First-principles data

Task: estimate the rev-vdW-DF2 result for Zr3SSe5 (space group Cm).
Answer: energy of formation -1.42 eV/atom

Task: estimate the DFT (PBEsol) result for tetragonal Lu2Ba3O6 (space group I4/mmm, tetragonal).
Answer: energy of formation -3.11 eV/atom